We ran LDA+SOC on Ge₂Mn₂Yb (I4/mmm, no. 139) (remark: not the ground state; 4f moments left out) and found that its total magnetic moment per atom is 0.91 μ_B/atom.

When Ge₂NdPd₂ (I4/mmm, no. 139) is calculated with PBEsol+SOC, the total magnetic moment per atom is 0.69 μ_B/atom.

We ran r²SCAN on FePd₆Pt₂ (C2/m, no. 12) (shear strain of +3% between the [001] and [010] directions) and found that its total magnetic moment per atom is 0.63 μ_B/atom.

When Co₃Pd₂V (C2/m, no. 12) is calculated with N12 (remark: doubtful), the total magnetic moment per atom is 0.45 μ_B/atom.

We ran LDA+U on CuF₆La (R-3m, no. 166) and found that its total magnetic moment per atom is 0.25 μ_B/atom.

We ran GGA-PBEsol on Fe₆Ni₂PdPt (P4mm, no. 99) (-4.5% biaxial strain in (001), no Poisson relaxation) and found that its total magnetic moment per atom is 1.31 μ_B/atom.

Experimentally, Ni (fcc, Fm-3m) has a saturation moment per atom of 0.61 μB (0 K). When Ni (nickel) (Pm-3n, no. 223) is calculated with LAK, the total magnetic moment per atom is 0.82 μ_B/atom.

When Se₄Te₂V₃ (P3m1, no. 156) (ferromagnetic configuration) is calculated with r2SCAN+D3(BJ), the total magnetic moment per atom is 0.35 μ_B/atom.

When Al₃Fe₃Mn₂ (Pmmm, no. 47) is calculated with GGA-PBEsol (remark: doubtful: it relaxed to a cell whose proportions differ from the given one's by over 8%), the total magnetic moment per atom is 1.35 μ_B/atom.

When S₂Se₂VZr (P-3m1, no. 164) (2 GPa) is calculated with HSE, the total magnetic moment per atom is 0.17 μ_B/atom.

When EuSrTi2O6 (I-42m) is calculated with GGA-PBEsol, the total magnetic moment per atom is 0.68 μ_B/atom.

When Fe₂Ir₃ (C2/m, no. 12) (ferromagnetic alignment) is calculated with WC, the total magnetic moment per atom is 0.98 μ_B/atom.